Computed values

| crystal | space group | case | method | remark | result |
|---|---|---|---|---|---|
| O$_{16}$Pt$_{4}$S$_{3}$Se | Imm2, no. 44 | - | PBEsol | doubtful: the cell isn't fully relaxed | mixing energy relative to PtSeO$_{4}$ and PtSO$_{4}$ in the Cmcm structure 3.180 meV atom⁻¹ |
| TaGe$_{2}$ (tantalum digermanide) | P6$_{2}$22, no. 180 | (11$\bar{2}$0) slab, film thickness 9.1 Å | r2SCAN | - | E$_{vac}$ − E$_{F}$ 4.18 eV |
| Ca2Hf3O8 | C2/m | (100) surface, 10.5 Å film | PBEsol | - | valence band maximum below the vacuum level 4.40 eV |
| Hg$_{6}$SSe$_{5}$ | C2, no. 5 | selenium-site antimony (Sb$_\text{Se}$) (site 2 of 3), on 1 of 15 sublattice sites | vdW-DF2 | doubtful | total spin moment per cell 0.334 μB; max. atomic spin moment m$_{s}$ 0.073 μB |
| AuC$_{2}$Nb$_{4}$Si | P$\bar{6}$m2, no. 187 | neutral silicon-site vacancy (V$_\text{Si}$), 32-atom supercell, referenced to the pure elements | AM05 | doubtful: it includes the strain energy of another functional's geometry | formation energy E$_{f}$ 2.16 eV |
| 211 MAX phase AlCNb$_{2}$ | - | niobium-site calcium (Ca$_\text{Nb}$), 6.25% Ca doping | HSE06 | - | N(E) within ~0.4 eV of E$_{F}$ 0.282 states/eV per atom |
| ordered BaS$_{0.8}$Te$_{0.2}$ | I4/m, no. 87 | - | HSE06 | - | calculated band gap 2.74 eV |
| CaZn$_{2}$Si$_{2}$ (calcium zinc silicide) | I4/mmm, no. 139 | silicon-site aluminum (Al$_\text{Si}$), on 1 of 10 sublattice sites | HSE06 | - | substitution energy -0.05 eV |
| SrCu$_{7}$O$_{12}$ (strontium copper oxide) | Im$\bar{3}$, no. 204 | - | PBEsol | - | N(E) within ~0.4 eV of E$_{F}$ 0.596 states/eV per atom |
| MoNi14Ge | P4/mmm | Pt substituting for Ni (site 4 of 5), 1 in 28 | PBEsol | doubtful: the average over energy may be far from the value at the Fermi level itself, and can even change the other way | near-E$_{F}$ spin polarization -28.86 % |
| TaNb$_{2}$Ge$_{2}$ (tantalum niobium germanide) | P4/mbm, no. 127 | (101) slab, film thickness 9.4 Å | r2SCAN+SOC | - | E$_{vac}$ − E$_{F}$ 3.95 eV |
| BaTa6O16 | Amm2 | P substituting for O (site 4 of 10), 1 in 32 | DD-PBE0 | - | calculated largest energy gap near the Fermi level 2.268 eV; calculated energy of the lowest unoccupied state relative to the highest occupied state 2.268 eV; total spin moment per cell 1 μB; max. atomic spin moment m$_{s}$ 0.486 μB |
| intermetallic NiSn(10$\bar{1}$1) surface | P6/mmm, no. 191 | film thickness 8.3 Å | PBEsol | - | N(E) within ~0.2 eV of E$_{F}$ 0.732 states/eV per atom |
| intermetallic TaAu$_{4}$(110) surface | I4/mmm, no. 139 | film thickness 8.2 Å | MS0 | doubtful: it includes the strain energy of another functional's geometry | surface energy per unit area 1.57 J m⁻² |
| Fe$_{2}$Ga$_{2}$S$_{5}$ (iron gallium sulfide) | P6$_{3}$/mmc, no. 194 | - | rVV10 | not the ground state | volume per atom 19.1 Å^3/atom |
| epsilon-iron monosilicide | - | silicon-site bismuth (Bi$_\text{Si}$), on 1 of 16 sublattice sites | PBEsol | doubtful | total spin moment per cell 1 μB |
| BaSr2CaS4 | Cmmm | - | WC | - | E$_{form}$ -2.34 eV atom⁻¹ |
| As3HfNi4PTiZr | No. 6 | - | BEEF-vdW | doubtful: it includes the strain energy of another functional's geometry | mixing energy relative to HfZrTiNi$_{4}$As$_{4}$ and HfZrTiNi$_{4}$P$_{4}$ in the Pm structure 5.491 meV atom⁻¹ |
| intermetallic MnCo$_{5}$Ga$_{2}$(100) surface | I4/mmm, no. 139 | film thickness 10.0 Å | r2SCAN | - | magnetic moment per atom 1.34 μB per atom |
| Sn2PtS6 | C2/m | sheet, 1 layer | HSE06+D3 | - | average nearest-neighbor distance 2.450 Å; out-of-plane distance between the outermost atoms 2.957 Å; a 3.605 Å; lattice parameter b 18.62 Å |
| Au$_{3}$NbTe$_{4}$ (gold niobium telluride) | P$\bar{4}$3m, no. 215 | - | HSE06 | - | calculated largest energy gap near the Fermi level 1.610 eV; calculated energy of the lowest unoccupied state relative to the highest occupied state 1.610 eV |
| Ta4CuGa | P4/mcc | Ti substituting for Ta, 1 in 16 | r2SCAN | - | a 6.261 Å; c 4.994 Å; ⟨d⟩ from the doped site to its 5 NNs 2.673 Å; ΔV$_{atom}$/V$_{atom}$ -0.227 % |
| intermetallic Rh$_{3}$NiGa$_{2}$(11$\bar{2}$0) surface | P$\bar{3}$m1, no. 164 | film thickness 8.4 Å | PBEsol | - | E$_{vac}$ − E$_{F}$ 4.93 eV |
| Ge$_{2}$Si$_{5}$Sn$_{5}$ | Pm, no. 6 | tin-site gallium (Ga$_\text{Sn}$) (next to 1 Ge and 3 Sn), on 1 of 10 sublattice sites | PET-OMat-S (machine-learned potential) | - | substitution energy -0.31 eV |